With DFT-r2SCAN, we obtain for Rh2FeSn (I4/mmm) a log-log slope of magnetic moment versus volume of 0.28 and a bulk modulus of elasticity of 200 GPa. With DFT-r2SCAN, we obtain for MgRuGa (Pmmm) a mean atomic volume of 18.2 A^3/atom.